crystal & symmetry & system & functional & remark & average DOS within approximately ±0.2 eV of the Fermi level [states/eV per atom] \\
\hline
Ga3 Ni1 Ru2 Zr3 & P$\bar{6}$2m & (10$\bar{1}$0) face, film thickness 18.4 Å & PBEsol & - & 0.660 \\
C1 N2 Ti3 & Cmcm & (010) face, film thickness 12.7 Å & N12 & - & 0.386 \\
Pd2P & Cmc21 & (010) surface, 8.3 Å film & rev-vdW-DF2 & doubtful & 0.419 \\
In1 Mg1 Sc1 Zn1 & F$\bar{4}$3m & (110) face, film thickness 7.2 Å & PBEsol & - & 0.609 \\